{"compound": "FeZnO2", "space_group": "#43", "system": "start: HSE06", "method": "G₀W₀@HSE06", "band gap by G0W0 from HSE06 [eV]": 1.28, "least direct gap within one spin by G0W0 from HSE06 [eV]": 1.48, "splitting of the conduction edge between the spins by G0W0 from HSE06 [eV]": 0.00, "splitting of the valence edge between the spins by G0W0 from HSE06 [eV]": 0.00}
{"compound": "NiHgO2", "space_group": "#166", "system": "start: HSE06", "method": "G₀W₀@HSE06", "band gap by G0W0 from HSE06 [eV]": 2.20, "least direct gap within one spin by G0W0 from HSE06 [eV]": 2.48, "splitting of the conduction edge between the spins by G0W0 from HSE06 [eV]": 0.00, "splitting of the valence edge between the spins by G0W0 from HSE06 [eV]": 0.00}
{"compound": "VMn4O5", "space_group": "#87", "system": "start: HSE06", "method": "G₀W₀@HSE06", "band gap by G0W0 from HSE06 [eV]": 2.15, "least direct gap within one spin by G0W0 from HSE06 [eV]": 2.38, "splitting of the conduction edge between the spins by G0W0 from HSE06 [eV]": 0.00, "splitting of the valence edge between the spins by G0W0 from HSE06 [eV]": 0.00}
{"compound": "GaMnZnCuO4", "space_group": "#82", "system": "start: HSE06", "method": "G₀W₀@HSE06", "band gap by G0W0 from HSE06 [eV]": 1.06, "least direct gap within one spin by G0W0 from HSE06 [eV]": 1.09, "splitting of the conduction edge between the spins by G0W0 from HSE06 [eV]": 0.34, "splitting of the valence edge between the spins by G0W0 from HSE06 [eV]": 0.00}
{"compound": "Nb2Li5O8", "space_group": "#1", "system": "start: HSE06", "method": "G₀W₀@HSE06", "band gap by G0W0 from HSE06 [eV]": 3.38, "least direct gap within one spin by G0W0 from HSE06 [eV]": 3.46, "splitting of the conduction edge between the spins by G0W0 from HSE06 [eV]": 3.67, "splitting of the valence edge between the spins by G0W0 from HSE06 [eV]": 0.08}
{"compound": "FeO", "space_group": "Immm", "system": "start: HSE06", "method": "G₀W₀@HSE06", "band gap by G0W0 from HSE06 [eV]": 2.07, "least direct gap within one spin by G0W0 from HSE06 [eV]": 2.63, "splitting of the conduction edge between the spins by G0W0 from HSE06 [eV]": 0.00, "splitting of the valence edge between the spins by G0W0 from HSE06 [eV]": 0.00}